At the r²SCAN+D3(BJ) level, a Nb_La center (site 1 of 2) in cubic La2O3 (1 out of 16) (remark: doubtful: the moment doesn't fit the electron count, so bands are partly filled on this k-mesh) shows a total spin moment per cell of 1.033 μB and a largest local spin magnetic moment μ_spin of 0.531 μB.